Computed values

## bare Cu(111), reaction C2H3O2* → CH3* + CO2 at a full inhibitor layer of acetic acid (bound by AcOH → C2H3O2* + ½ H2; 6.7 per nm²), 1.48 nm² cell
RPBE//r2SCAN+rVV10 results
remark: r2SCAN+rVV10 missed its lab check on layers' densities and losses
reaction energy (to the separated products): 0.02 eV

## the reaction Hf(NH2)I* → Hf(NH)I* + H* on Hf/N-terminated HfN(100)
rev-vdW-DF2 results
remark: this method puts whole depositions too far uphill; the program warned about an electronic state
reaction energy (each species adsorbed separately): -0.31 eV

## *Sc(C2H5)Cl2 + *H → *ScCl2 + *C2H6 on the mixed Al/Sc-terminated Al3Sc(111) surface
r2SCAN+rVV10//rev-vdW-DF2 results
remark: this method puts whole depositions too far uphill
reaction energy (each species adsorbed separately): 0.02 eV

## the reaction Al(C2H5)F* → Al(C2H5)* + F* on Al/Ir-terminated IrAl(110)
RPBE//rev-vdW-DF2 results
remark: this method puts whole depositions too far uphill
reaction energy (each species adsorbed separately): 0.69 eV

## fluorine-passivated Si(100)-2×1 surface with one fluorine atom on each dimer atom, etch step (*Si)2(*SiF)CF → the surface without it + CF2(g) (CF2 leaving, with its neighbour's F; C in place of the reacting Si atom), simulation box with 1.18 nm² in-plane area
HSE06-D3(BJ)//r2SCAN+rVV10 results
remark: r2SCAN+rVV10 missed its lab check on desorption; for the first to leave a perfect terrace
reaction energy (to the separated products): 6.28 eV

## reaction of adsorbed MoO(OH) with adsorbed H to form adsorbed MoO and adsorbed H2O on the Si-terminated (112) surface of MoSi2 in the tetragonal structure
RPBE//rev-vdW-DF2 results
remark: this method puts whole depositions too far uphill
reaction energy (each species adsorbed separately): 1.05 eV

## amorphous Al2O3 surface with an OH density of 7.2 nm⁻², reaction C6H5S* + H* → PhSH at a full inhibitor layer of benzenethiol (bound by PhSH + OH* → C6H5S* + H2O; 2.7 per nm²), 1.11 nm² of surface per supercell
optB88-vdW//r2SCAN+rVV10 results
remark: r2SCAN+rVV10 missed its lab check on layers' densities and losses; one patch of a glass that a learned potential made; other bonds change too; the reference surface relaxed to a lower form; the slab has a lower form
reaction energy (to the separated products): 0.67 eV
desorption energy of the gaseous product: 0.91 eV

## NiSi(010) surface step CHNH2(ad) → CNH2(ad) + H(ad) (Ni/Si-terminated, cell edges b < a < c)
r2SCAN+rVV10//rev-vdW-DF2 results
remark: not checked against measurements
reaction energy (each species adsorbed separately): 0.22 eV

## non-crystalline Si3N4 with surface concentrations [NH2] = 4.3 nm⁻² and [NH] = 4.3 nm⁻², etch step (*N)3Si(NH2) + HF(g) → (*N)2SiF(NH2) + *NH (HF breaking the Si-N back bond), at the Si atom initially coordinated to four N atoms at 1.72, 1.75, 1.77 and 1.77 Å, breaking the 1.77 Å bond, 1.16 nm² supercell
rev-vdW-DF2//r2SCAN+rVV10 results
remark: not checked against measurements; its edge-sharing tetrahedra may be unusually reactive; one patch of a glass that a learned potential made; one site of one small amorphous model; the surface is metastable, as it has a lower form
reaction energy (from the separated reactants to the product): -1.04 eV

## *Ir(CH2CHCH2) + *O → *Ir(CH2CCH2) + *OH on Ir(111)
rev-vdW-DF2 results
remark: this method puts whole depositions too far uphill
reaction energy (each species adsorbed separately): 0.62 eV

## the reaction SiICH3* → SiCH3* + I* on Si-terminated PtSi(011) (axes b < a < c)
optB88-vdW//rev-vdW-DF2 results
remark: not checked against measurements
reaction energy (each species adsorbed separately): -0.42 eV

## the reaction ZnF* → Zn* + F* on Ru(0001)
optB88-vdW//rev-vdW-DF2 results
remark: this method puts whole depositions too far uphill
reaction energy (each species adsorbed separately): 0.12 eV

## the reaction chd* → cyclo[CH2CHCHCHCHCH]* + H* on Mo(321), chd: 1,3-cyclohexadiene
RPBE//rev-vdW-DF2 results
remark: not checked against measurements
reaction energy (each species adsorbed separately): -0.33 eV

## H-passivated 4H-SiC(0001) with one H atom per top-layer Si, reaction Si-H* + Hf(NMe2)4 → Si-NMe2* + HfH(NMe2)3 (Hf(NMe2)4 = tetrakis(dimethylamido)hafnium), 0.98 nm² of surface per supercell
HSE06-D3(BJ)//r2SCAN+rVV10 results
remark: not checked against measurements; on the hexagonally stacked one of this polytype's two terraces
reaction energy (from the separated reactants to the separated products): 0.70 eV

## *CH3C(CH3)N + *O → *CH3C(CH2)N + *OH on W(110)
optB88-vdW//rev-vdW-DF2 results
remark: not checked against measurements
reaction energy (each species adsorbed separately): 0.69 eV

## the reaction CH2NC(CH3)NC* → CHNC(CH3)NC* + H* on Co/Si-terminated CoSi(100)
r2SCAN+rVV10//rev-vdW-DF2 results
remark: not checked against measurements; the slab's lower magnetic state isn't used
reaction energy (each species adsorbed separately): 0.35 eV